Calculated properties

Task: estimate the r2SCAN+U result for ZnCrRhO4 (space group Imma) (at 600 kelvin).
Answer: a-axis lattice thermal conductivity 20 W m⁻¹ K⁻¹, b-axis lattice thermal conductivity 23 W m⁻¹ K⁻¹ and LTC along the c-axis 20 W m⁻¹ K⁻¹